r2SCAN meta-GGA run on Hf7Sn2N6 (P-6m2) finished: incompressibility = 184 GPa
r2SCAN+rVV10 run on La3SnSb4S12 (P1, no. 1) finished: incompressibility = 35 GPa
r2SCAN meta-GGA run on Li2Cu2Al (R-3m, no. 166) finished: incompressibility = 65 GPa
r2SCAN+rVV10 run on Cd4ZnS5 (R3m, no. 160) finished: incompressibility = 65 GPa
r2SCAN meta-GGA run on HoCoC (P42/mmc, no. 131) finished: incompressibility = 141 GPa
r2SCAN+rVV10 run on AlTi2Se4 (C2/m, no. 12) finished: incompressibility = 76 GPa
r2SCAN+rVV10 run on trigonal Bi2Ge2Te5 finished: incompressibility = 35 GPa
r2SCAN meta-GGA run on AlZr3Si2S3 (Pmmn, no. 59) finished: incompressibility = 131 GPa
r2SCAN+rVV10 run on Y3N2F2 (R-3m, no. 166) finished: incompressibility = 134 GPa
r2SCAN meta-GGA run on NaGdZn6V16O48 (P1, no. 1) finished: incompressibility = 67 GPa
r2SCAN+rVV10 run on SiB5CP5 (P3m1, no. 156) finished: incompressibility = 178 GPa
r2SCAN meta-GGA run on Li4HgGe2O7 (Cc) finished: incompressibility = 74 GPa